compound; system; method; remark; isotropic ⁷⁵As hyperfine coupling a [MHz]; axial ⁷⁵As hyperfine coupling b (A∥ = a + 2b) [MHz]
GaAs; Si_Ga-Va_As pair, charge +1, spin 1/2, about Cs symmetry, nucleus: As with 1 Si at 2.39 Å and 3 Ga at 2.48 to 2.49 Å, 2.39 Å from the atom with the most spin, mean of 2 alike; DD-PBE0 on HSE06 geometries; "this charge is never the stable one; the isotropic part lacks core polarization"; 39.8; 18.4